{"formula": "RuPtO4", "sg": "No. 65", "case": "+1.2% (001) biaxial strain", "xc": "MS1", "density of states within about 0.2 eV of the Fermi level [states/eV per atom]": 0.551, "energy relative to the unstrained cell [meV/atom]": 3.584, "mean in-plane stress, positive in tension [GPa]": 4.878}
{"formula": "Hf5BN4", "sg": "No. 87", "case": "at 3 gigapascals", "xc": "r²SCAN+rVV10+SOC", "density of states within about 0.2 eV of the Fermi level [states/eV per atom]": 0.240}
{"formula": "ScSbS", "sg": "P4/nmm", "xc": "HSE06", "density of states within about 0.2 eV of the Fermi level [states/eV per atom]": 0.344}
{"formula": "Zr2O", "sg": "No. 164", "xc": "HISS", "density of states within about 0.2 eV of the Fermi level [states/eV per atom]": 0.215, "mean Fermi velocity [10⁵ m/s]": 7.428}
{"formula": "Nb2Fe", "sg": "No. 140", "xc": "r²SCAN", "density of states within about 0.2 eV of the Fermi level [states/eV per atom]": 0.958}
{"formula": "ScPt2Al", "sg": "No. 194", "xc": "PBEsol", "density of states within about 0.2 eV of the Fermi level [states/eV per atom]": 0.604, "shear modulus (Hill average) [GPa]": 50.32, "Young's modulus (Hill average) [GPa]": 137.1, "elastic constant C11 [GPa]": 234.7, "elastic constant C12 [GPa]": 149.9, "elastic constant C13 [GPa]": 119.3}
{"formula": "Pd2Cu2Zn", "sg": "I4/mmm", "case": "on the lattice of Pd2Au2Zn", "xc": "PBEsol", "density of states within about 0.2 eV of the Fermi level [states/eV per atom]": 0.333}
{"formula": "Zr2PdP3", "sg": "No. 115", "xc": "r²SCAN", "density of states within about 0.2 eV of the Fermi level [states/eV per atom]": 0.318}
{"formula": "cobalt monoboride", "sg": "No. 63", "case": "under +3.38% shear between [010] and [100]", "xc": "HSE06", "density of states within about 0.2 eV of the Fermi level [states/eV per atom]": 0.178, "mean Fermi velocity [10⁵ m/s]": 4.631, "energy relative to the unstrained cell [meV/atom]": 4.900, "shear stress [GPa]": 6.173}
{"formula": "ZnSnBi2", "sg": "R3m", "xc": "r²SCAN+SOC", "density of states within about 0.2 eV of the Fermi level [states/eV per atom]": 0.160, "mean Fermi velocity [10⁵ m/s]": 5.112}
{"formula": "MgRhPdZn", "sg": "No. 216", "xc": "WC", "density of states within about 0.2 eV of the Fermi level [states/eV per atom]": 0.305, "mean Fermi velocity [10⁵ m/s]": 6.639}
{"formula": "ZrTaTi2", "sg": "No. 225", "xc": "PBEsol", "density of states within about 0.2 eV of the Fermi level [states/eV per atom]": 1.964, "mean Fermi velocity [10⁵ m/s]": 3.267, "Drude plasma energy (mean over directions) [eV]": 6.447, "resistivity times mean free path, ρλ (mean over directions) [10⁻¹⁶ Ω m²]": 4.934}
{"formula": "NbPd4", "sg": "No. 87", "case": "-1% (001) biaxial strain", "xc": "r²SCAN", "density of states within about 0.2 eV of the Fermi level [states/eV per atom]": 0.725, "energy relative to the unstrained cell [meV/atom]": 1.905, "mean in-plane stress, positive in tension [GPa]": -1.992}
{"formula": "MgGa2Ge", "sg": "No. 123", "xc": "LDA", "density of states within about 0.2 eV of the Fermi level [states/eV per atom]": 0.430}
{"formula": "AlTaPt2", "sg": "No. 25", "case": "using the MgTaPt2 cell parameters", "xc": "LDA", "density of states within about 0.2 eV of the Fermi level [states/eV per atom]": 0.498, "mean Fermi velocity [10⁵ m/s]": 4.329}
{"formula": "TiRh5", "sg": "Cmmm", "case": "+2% uniaxial strain along [001]", "xc": "WC", "density of states within about 0.2 eV of the Fermi level [states/eV per atom]": 1.111}